The band of the rock of CH2 bonded to C and N (mixed with the rock of CH3 bonded to C; rock of CH3 bonded to N; the higher in wavenumber of 2 such; one mode per cell) at the reacting site after the step N-H* + Hf(NEtMe)4 → N-Hf(NEtMe)3* + HNEtMe on (101) surface of α-cristobalite SiO2 with 4.9 NH2 groups per nm² (lateral cell size 1.6 nm²) was studied in DFT (PBEsol) (remark: such values missed their lab check in r2SCAN+rVV10; one of several forms of this termination; the product may have lower forms), where its band position (harmonic approximation) equals 1114 1/cm.

Within RPBE at r2SCAN's lattice, interstitial N next to interstitial N in monoclinic HfO2 (P21/c) (charge 0, C1 symmetry, local vibrational mode: the only one, mainly a stretch of N-N) (remark: its lab check passed, but had no case like this) is found to have a harmonic wavenumber ν̃ of 2013 1/cm.

Within PBEsol at r2SCAN's lattice, the O_i-Hf_Al complex in alpha-aluminum oxide (charge +1, C1 symmetry, local vibrational mode: the 2nd highest of 2, mainly a stretch of Al-O) (remark: its lab check passed, but had no case like this; may lie within the host's longitudinal optical band) is found to have a harmonic wavenumber ν̃ of 900 1/cm.

The band of the Ge-Cl stretch of Cl bonded to Ge (one mode per cell) at the reacting site before the step H(g) + Cl* → HCl(g) (at a surface Ge atom next to Si) on (2×1) phase of Cl-covered Si(001) (lateral cell size 2.4 nm²) was studied in r2SCAN+rVV10, where its band position (harmonic approximation) equals 399 1/cm.

The band of the rock of CH3 bonded to Si (mixed with the antisymmetric Si-C stretch of CH3 bonded to Si; the 2nd highest in wavenumber of 3 such; 2 modes per cell) at the reacting site after the step N-H* + SiMe3Cl → N-SiMe3* + HCl on β-Si3N4(0001) with surface densities of 6.0 nm⁻² for NH2 and 6.0 nm⁻² for NH (lateral cell size 1.5 nm²) was studied in DFT (PBEsol) (remark: such values missed their lab check in r2SCAN+rVV10; the product may have lower forms), where its harmonic freq. (intensity-weighted avg.) equals 756 1/cm.

Within RPBE at r2SCAN's lattice, the N_i-Hf_Al complex in wurtzite aluminum nitride (P6_3mc) (charge -2, Cs symmetry, local vibrational mode: the 3rd highest of 3, mostly of atoms other than the defect's N) is found to have a harmonic vibrational frequency (72-site supercell, single k-point) of 1002 1/cm.